Compound & Space group & System & Functional & Minimum optical phonon frequency ω_min at the Γ point (imaginary modes negative) [cm-1] \\
\hline
AlGa & P4/mmm & at 4 GPa & rVV10 & 141.2 \\